First-principles data

amorphous HfO2 bearing 6.7 OH groups per square nanometer, C atom (bonded to 3 H and N; one of 4 alike) of intact adsorbed SiMe2(NMe2)2, at a coverage of 0.84/nm² | r2SCAN ΔSCF on r2SCAN+rVV10 geometries (remark: not checked against measurements; one small patch, and a learned potential made the glass) | ΔBE(C 1s) relative to C bonded to 3 H and 1 N in Me2Si(NMe2)2(g) -1.08 eV | initial-state shift ΔE_init(C 1s) relative to C bonded to 3 H and N in a free SiMe2(NMe2)2 molecule 0.20 eV | final-state term of the C 1s CLS vs C bonded to 3 H and N in SiMe2(NMe2)2(g) -1.28 eV
F/a-SiO2 at 4.1 F atoms nm⁻², C atom (in C4H8O; bonded to H, O and C, and to O of the surface) of reacted butanal (inserted into a surface Si-O bond), at a coverage of 0.69/nm² | PBEsol ΔSCF on r2SCAN+rVV10 geometries (remark: not checked against measurements; one small patch, and a learned potential made the glass; the surface is metastable, as it has a lower form; other products may be lower) | core-level C 1s binding-energy shift (relative to C bonded to H, O and C in gaseous butanal) 0.51 eV
Mo(110)-(2×1)-O (θ = 1/2, 3-fold hollow sites), C atom (bonded to O and 2 C; one of 2 alike) of intact adsorbed acetylacetone (enol), at a coverage of 0.89/nm² | PBEsol ΔSCF on r2SCAN+rVV10 geometries (remark: not checked against measurements; at best metastable, as a reacted form is lower) | core-level C 1s binding-energy shift (relative to C bonded to O and 2 C in gaseous Hacac, 1.31, 1.38 and 1.49 Å from its heavy neighbours, after adding the adsorbate-free surface's work function) -1.73 eV
pristine Ir(111), C atom (bonded to 3 H and Si; one of 3 alike) of intact adsorbed SiMe3(NMe2), at a coverage of 0.98/nm² | RPBE ΔSCF on r2SCAN+rVV10 geometries (remark: not checked against measurements) | C 1s core-level shift vs. C bound to 3 H and Si in gas-phase DMATMS after adding the work function of the adsorbate-free surface -0.52 eV
(0001) surface of ruthenium with every fcc hollow occupied by one hydrogen atom, C atom (bonded to 2 H and 2 C; one of 2 alike) of intact adsorbed 3-hexyne, at a coverage of 0.99/nm² | r2SCAN ΔSCF on r2SCAN+rVV10 geometries (remark: not checked against measurements; at best metastable, as a reacted form is lower; a bond of the surface opens) | core-level C 1s binding-energy shift (relative to C bonded to 2 H and 2 C in gaseous hexyne, after adding the adsorbate-free surface's work function) -1.78 eV | initial-state part of the C 1s shift (relative to C bonded to 2 H and 2 C in gaseous hexyne, after adding the adsorbate-free surface's work function) 0.58 eV | final-state (screening) part of the C 1s shift (relative to C bonded to 2 H and 2 C in gaseous hexyne, after adding the adsorbate-free surface's work function) -2.36 eV
(0001) face of beta-Si3N4 bearing 6.0 NH2 and 6.0 NH species per square nanometre, C atom (in C9H24HfN3; bonded to 3 H and N; C-N 1.45 Å) of the adsorbed product of the step N-H* + Hf(NEtMe)4 → N-Hf(NEtMe)3* + HNEtMe, at a coverage of 0.67/nm² | PBEsol ΔSCF on r2SCAN+rVV10 geometries (remark: not checked against measurements; the product may have lower forms) | C 1s core-level shift relative to C bonded to 3 H and one N in gas-phase Hf(NEtMe)4 -1.24 eV
bare TiN(100), C atom (bonded to 3 H and C; one of 3 alike) of intact adsorbed AlEt3, coverage 0.86 per nm² | RPBE ΔSCF on r2SCAN+rVV10 geometries (remark: not checked against measurements; the hole is probably overscreened in this small cell) | core-level C 1s binding-energy shift (relative to C bonded to 3 H and C in gaseous AlEt3, after adding the adsorbate-free surface's work function) -2.06 eV
bare Si(100) p(2×2) surface with tilted dimers, C atom (bonded to 3 H and Si; one of 3 alike) of intact adsorbed SiMe3(OH), at a coverage of 0.85/nm² | PBEsol ΔSCF on r2SCAN+rVV10 geometries (remark: not checked against measurements; at best metastable, as a reacted form is lower) | core-level C 1s binding-energy shift (relative to C bonded to 3 H and Si in gaseous SiMe3(OH)) -0.19 eV